First-principles data

Calculations on ZnFe2CrO6 (R3) with r²SCAN+U yield a calculated direct band gap of 0.41 eV.

Calculations on CaHgIn (Pnma) with r2SCAN yield a formation energy per atom of -0.6 eV per atom.

Calculations on CsTaS3 (Pnma) with r²SCAN+rVV10 yield a mean atomic volume of 29 Å³/atom.

With r2SCAN, we obtain for NaSbF6 (Fm-3m) a bulk modulus B of 25 GPa.

With r²SCAN+U, we obtain for KFeIr2O8 (P2/c) a formation energy per atom of -1.1 eV per atom.

Calculations on cubic sodium selenoantimonate with AFQMC on the volume (against r²SCAN+rVV10) yield a volume correction ΔV/V from AFQMC of 0.6 %.

In experiments on LaNi5 (P6/mmm), the formation enthalpy is -157.8 kJ/mol, or -0.2726 eV/atom (298 K, direct reaction calorimetry). With r2SCAN, we obtain for CaCu5-type lanthanum pentanickel a formation energy per atom of -0.2 eV per atom.

Calculations on Cs4RbAu5 (I4/m) with PBE yield a mean atomic volume of 50 Å³/atom.

With PBE, we obtain for Li2AuCl3 (R-3m) (compare: mixture) an equilibrium volume V0 (GGA-PBE) of 20.64 Å³/atom and a GGA-PBE formation energy E_form of -1.306 eV per atom.

With r²SCAN+U, we obtain for NaCrVO4 (Cmc21) a net magnetic moment μ of 0.0 Bohr magnetons per atom.

With rev-vdW-DF2, we obtain for Rb3I (Pm-3m) a mean atomic volume of 95 Å³/atom.

With r2SCAN, we obtain for V3Ru2Rh4Ga3 (P-3m1) a calculated Eg of 0.0 eV.

With r2SCAN, we obtain for YCoN2 (P4/mmm) (remark: the magnetic order is undecided) a max. atomic moment of 1.49 Bohr magnetons, a μ0M of 0.00 T, a spin polarization ratio at the Fermi energy (absolute value) of 0.0 % and a FM stabilisation energy against the most favourable competing order of -1.4 meV per magnetic atom.

With HSE06, we obtain for Sr7Ni2O12 (R32) a mean atomic volume of 14 Å³/atom.

With r2SCAN, we obtain for TiNiSi (P63mc) a net magnetic moment μ of 0.0 Bohr magnetons per atom.

With r2SCAN, we obtain for KRh2AsTe (P4/nmm) a net magnetic moment μ of 0.0 Bohr magnetons per atom.

Calculations on Cr2O3 (Pbcn) with r²SCAN+U yield a net magnetic moment μ of 0.0 Bohr magnetons per atom.

With r2SCAN, we obtain for Cs2Be2O3 (P21/c) a mean atomic volume of 21 Å³/atom.

With r²SCAN+rVV10, we obtain for Cs3TeBr (Cmcm) a net magnetic moment μ of 0.0 Bohr magnetons per atom.

Calculations on copper germanium telluride (Cu2GeTe3) (Imm2) with r2SCAN yield a net magnetic moment μ of 0.0 Bohr magnetons per atom.

With r2SCAN, we obtain for SrPa2O6 (I4/mmm) a high-frequency dielectric constant ε∞ (r2SCAN) of 5.03.

Calculations on Cs2LiVF6 (I4/mmm) with HSE06 yield a calculated Eg of 3.6 eV.

Calculations on TlCuZrSe3 (Cmcm) with HSE06 yield a calculated Eg of 1.1 eV.

With r2SCAN, we obtain for InGaO3 II a bulk modulus B of 198 GPa.